Formula; System; Functional; Result
(Zn, Ge) co-doped layered hexagonal GaN with 12.5% Zn and 12.5% Ge on the cation sites, layers held flat; zero external stress, random alloy modelled by one Ga36Zn6Ge6N48 SQS; r²SCAN+rVV10; "average volume per cation 22.22 Å³; c-to-a ratio 1.422"
polar o-ZrO2 co-doped on the cation sublattice with Ga (3.12%) and V (3.12%); zero external stress, random alloy modelled by one Zr30GaVO64 SQS; r²SCAN+rVV10; "average volume per cation 33.86 Å³; average polar anion displacement relative to the fluorite structure 0.248 angstrom"
wurtzite AlN with 16.7% Mg and 16.7% Ti on the cation sublattice; (0001) film, -2% biaxial strain, Al32Mg8Ti8N48 SQS cell, homogeneous polarization switching via the h-BN-like structure; r²SCAN+rVV10; "volume per cation at the transition state 19.02 Å³; c/a ratio at the transition state 1.444; calculated band gap (at the transition state) 0.71 eV"
Mg-doped m-HfO2 (P21/c), 6.25 cat% Mg, with 3.12% compensating O vacancies; εxx = εyy = -2% referred to the polar phase's (001) plane, this phase's own lowest-energy orientation, one SQS realization, Hf30Mg2O62; r²SCAN+rVV10; "average volume per cation 33.22 Å³; mean biaxial stress (tension positive) -9.4 GPa"
polar orthorhombic (Pca21) ZrO2 with uncompensated vacancies on 1.56% of the O sites; (001) film at +2% biaxial strain, Zr32O63 cell, lowest unconstrained path found for polarization reversal in 32 formula units; r²SCAN+rVV10; "volume per cation at the transition state 35.06 Å³; calculated band gap (at the transition state) 1.61 eV"
polar orthorhombic Hf0.5Zr0.5O2 (space group 29) with cation-site Lu at 6.25% and compensating O vacancies on 1.56% of the O sublattice; (001) film, in-plane biaxial strain +2%, a single quasi-random Hf15Zr15Lu2O63 configuration, best (lowest) unconstrained path found for reversing P in 32 f.u.; r²SCAN+rVV10; "volume per cation at the transition state 34.89 Å³; calculated band gap (at the transition state) 3.96 eV"
wurtzite AlN with Mg on 12.5% of the cation sites and W on 4.17% of the cation sites; stress-free, one quasi-random Al40Mg6W2N48 cell, lowest unconstrained path found for polarization reversal in 48 formula units; r²SCAN+rVV10; "volume per cation at the transition state 21.95 Å³; c/a ratio at the transition state 1.599; calculated band gap (at the transition state) 1.56 eV"
(Be, Ti) co-doped layered hexagonal AlN with 12.5% Be and 12.5% Ti on the cation sites, layers held flat; zero external stress, random alloy modelled by one Al36Be6Ti6N48 SQS; r²SCAN+rVV10; "average volume per cation 19.39 Å³; c-to-a ratio 1.281"
wurtzite AlN with 8.33% Zn and 8.33% Ti on the cation sublattice; (0001) film, +1% biaxial strain, Al40Zn4Ti4N48 SQS cell, homogeneous polarization switching via the h-BN-like structure; r²SCAN+rVV10; "volume per cation at the transition state 19.16 Å³; c/a ratio at the transition state 1.390; calculated band gap (at the transition state) 1.43 eV"
centrosymmetric orthorhombic (Pbcn) HfO2 with Sc dopants on 6.25% of the metal sites and dopant-compensating vacancies on 1.56% of the O sites; εxx = εyy = -2% referred to the polar phase's (001) plane, this phase's own lowest-energy orientation, one SQS realization, Hf30Sc2O63; r²SCAN+rVV10; "average volume per cation 35.84 Å³; mean biaxial stress (tension positive) -3.3 GPa"
wurtzite GaN with 16.7% Sr and 16.7% Ge on the cation sublattice; fully relaxed, one Ga32Sr8Ge8N48 SQS, uniform switching through the layered hexagonal (P6_3/mmc) structure; r²SCAN+rVV10; "volume per cation at the transition state 25.22 Å³; c/a ratio at the transition state 1.413; calculated band gap (at the transition state) 0.88 eV"
wurtzite Al0.75Sc0.25N with Zn on 2.08% of the cation sites and Hf on 2.08% of the cation sites; stress-free, one quasi-random Al34Sc12HfZnN48 cell, lowest unconstrained path found for polarization reversal in 48 formula units; r²SCAN+rVV10; "volume per cation at the transition state 22.93 Å³; c/a ratio at the transition state 1.536; calculated band gap (at the transition state) 3.17 eV"